Computed values

near-interfacial oxygen vacancy in the Al2O3/GaN(0001) system, Al2O3/GaN interface #1 (Ga-polar, (0001)), 4.8 Å on the amorphous Al2O3 side, bonded to 3 Al
functional: TASK
remark: one site in one model; not converged with the cell's size; a lower structure may be missing; the same calculation in HSE06 missed its lab check
U_eff = E(q+1) + E(q−1) − 2E(q) at q = +1: -0.18 eV

amorphous In-Zn oxide (In:Zn = 1:3), O atom (bonded to 4 Zn; 3.13 Å from the defect) at interstitial H (charge -1; as a hydroxyl; nearest metals Zn at 2.3 Å, Zn at 2.4 Å, Zn at 2.5 Å, Zn at 2.7 Å and Zn at 2.9 Å)
functional: LAK on r2SCAN geometries
remark: such values missed their lab check; a learned potential made the glass; it may ionize in a larger cell; metals trap two of the electrons, and in HSE06 such forms are almost never as stable as charge +1; includes a lasting rearrangement of the glass
¹⁷O QCC (C_Q): 0.95 MHz

trimethylaluminum (TMA) adsorbed on clean GaN(10-10), 1.01 intact molecules per nm²
functional: RPA+rSE@PBEsol//r2SCAN+rVV10
remark: not checked against measurements; partly dissociated, with a bond stretched by over 18%; counts from the monomer, though the vapour can be largely dimers; at best metastable, as a reacted form is lower in r2SCAN+rVV10
binding energy to the surface (negative if bound): -2.27 eV

amorphous InGaZnO_x (In/Ga/Zn molar ratio 3/1/1), 14 Ga atoms, no defects, quench #3
functional: r2SCAN
remark: not checked against measurements; a learned potential made the glass
standard deviation of the initial-state Ga 1s core-level shift across atoms: 0.14 eV
lowest Ga 1s binding energy relative to the mean over Ga atoms (initial state): -0.20 eV
largest positive deviation of the initial-state Ga 1s core-electron binding energy (CEBE) from its mean over the atoms: 0.32 eV

Mo(110) (clean surface), reaction HfCl4 → HfCl3* + Cl* at a full inhibitor layer of (dimethylamino)trimethylsilane (bound by SiMe3(NMe2) → SiC5H14N* + ½ H2; 2.0 per nm²), 1.54 nm² supercell
functional: r2SCAN+rVV10
remark: other bonds change too; the inhibitors move aside, over an unknown barrier
r‡(Hf–Cl) for the reacting atoms: 3.28 Å
r‡(Hf–Mo) for the reacting atoms: 2.96 Å
r‡(Cl–Mo) for the reacting atoms: 2.51 Å

superlattice built from repeated rutile TiO2/GeO2 (110) bilayers, 2 and 1 cation planes in turn, stress-free, space group Cmmm
functional: PBEsol
remark: not checked against measurements
lowest Γ-point optical phonon frequency (36-atom cell, no LO-TO splitting): 48 cm-1
highest optic-mode wavenumber at the Brillouin-zone centre (cell of 36 atoms, LO–TO splitting omitted): 808 cm-1

clean AlN(10-10) surface, O atom (bonded to C, and to Al of the surface) of intact adsorbed acetylacetone (enol), adsorbate coverage of 1.08 per nm²
functional: HSE06 ΔSCF on r2SCAN+rVV10 geometries
remark: its lab check passed, but had no case like this; at best metastable, as a reacted form is lower
O 1s binding energy (referenced to the vacuum level of the adsorbate-free surface, calibrated to one measured line): 536.25 eV

Ni4LuP2 (space group P42/mnm, no. 136), geometry optimized at the r²SCAN level
functional: r2SCAN + Boltzmann transport with a constant mean free path
remark: not checked against measurements
three-axis average of the transverse orbital MR at a field-mean free path product of 100 T nm: 3.5 %
three-axis average of the transverse orbital MR at a field-mean free path product of 1000 T nm: 65 %
orbital contribution to the longitudinal magnetoresistance at Bλ = 100 T nm, averaged over x, y and z: 1.6 %
orbital contribution to the longitudinal magnetoresistance at Bλ = 1000 T nm, averaged over x, y and z: 24 %

zinc-blende ZnS (space group F-43m), P on S's site, in its lowest form at each charge
functional: DD-r2SCAN
remark: not checked against measurements
trace of the relaxation volume tensor for q = +1, EF at the VBM: 17.2 Å3
relaxation volume of the defect with charge +1, electron chemical potential at the CBM: 27.1 Å3
lower bound over defect orientations of the formation energy change per unit tensile biaxial strain in the (001) plane, charge +1, Fermi level at VBM: -113 meV/%
(dE_f/dε_∥)_max over orientations, (001) biaxial strain, tension positive, q = +1, EF = E_VBM: 20 meV/%
dE_f/dε for uniaxial stress ∥ [110] (ε > 0 in tension, q = +1, EF = E_VBM, min. over orientations): -58 meV/%
strain coefficient of the formation energy (tension positive) for uniaxial loading along [110] with free lateral relaxation, most positive over orientations, charge +1, Fermi level at EV: 47 meV/%

oxygen vacancy in amorphous In–Zn–O (In:Zn = 1:1), N = 162 atoms, sample 2
functional: HISS + transition-state theory with r2SCAN prefactors
remark: a learned potential made the glass; not checked against measurements; the highest saddle's energy is only estimated
defect diffusivity at 100 °C in charge state +2, as log10(D in cm²/s): -21.7
defect diffusivity at 200 °C in charge state +2, as log10(D in cm²/s): -17.7
defect diffusivity at 300 °C in charge state +2, as log10(D in cm²/s): -15.1
defect diffusivity at 400 °C in charge state +2, as log10(D in cm²/s): -13.2

free-standing (100) slab of tetragonal (P42/nmc) HfO2 with 8 cation layers, planes indexed in a 3.6 Å × 3.6 Å × 5.2 Å cell, peroxide-type O adatom coverage of 1 per 37 Å² cell on each face
functional: r2SCAN+rVV10
remark: not checked against measurements; only metastable; rough
triplet–singlet energy difference (positive when the singlet is lower): 3.7 eV

atomic H adsorbed on Al/Ni-terminated NiAl(110) precovered with 4.3 CN per nm², surface cell area 0.94 nm²
functional: rev-vdW-DF2
remark: this method missed its lab check on clean surfaces; the search may have missed a lower arrangement of the layer
ΔEf (vs. H2(g)): -0.24 eV
adsorption energy penalty vs. the clean surface (positive = weaker binding): 0.06 eV

W(110) (clean surface), bis(ethylbenzene)molybdenum adsorbed on a full inhibitor layer of 3-hexyne (bound by hexyne → C6H9* + ½ H2; 3.4 per nm²), 1.48 nm² supercell
functional: optB88-vdW//r2SCAN+rVV10
remark: not checked against measurements; a structure isn't fully relaxed
E_ads of the molecule (negative = bound): -1.08 eV

breaking of the Sc-O bond in a cluster model of Sc2O3, Sc(OH)2(H2O)-OSc(OH)2(H2O), on reaction with OH⁻ in the aqueous phase, reactants plus 3 explicit H2O, etchant conc. 1 M, hydrolysis route
functional: LC-ωPBE-D3(BJ)/SMD//B3LYP-D4
remark: this method missed its lab check; the change with temperature is unreliable; the metal has fewer neighbors than in many solids, so may react far more easily than its film; the metal may hold too few waters; ωB97M-V's barriers on metals are below measured ones; forms with a further bridge, which can be much lower, were left out
log10 k (Eyring, per bond, k in s⁻¹, 80 °C, 1 M etchant): 4.9

InGaZnO4 (IGZO) (space group P2/m, no. 10), selenium-on-oxygen substitution, Ga and Zn ordered in rows, charge +3, spin 1/2, on the O site with 1 Ga and 3 In at a mean 2.15 Å, about C1 symmetry, nucleus: O with 1 Zn at 2.00 Å, 2 In at 2.18 to 2.19 Å and 1 Se at 2.28 Å, 2.28 Å from the atom with the most spin
functional: HSE06
remark: this charge is never the stable one
PAW-sphere p spin population of the atom: 0.276 electrons

amorphous SiO2 surface with an OH density of 4.1 nm⁻², reaction C2H3O2* + NH3 → AcOH + NH2* at a full inhibitor layer of acetic acid (bound by AcOH + OH* → C2H3O2* + H2O; 3.4 per nm²), 1.45 nm² supercell
functional: ωB97M-V//r2SCAN+rVV10
remark: r2SCAN+rVV10 missed its lab check on layers' densities and losses; one patch of a glass that a learned potential made; the slab has a lower form
E(adsorbed products) − E(separated reactants): -0.12 eV
reaction energy from the separated reactants to the separated products: 0.52 eV
by-product desorption energy: 0.63 eV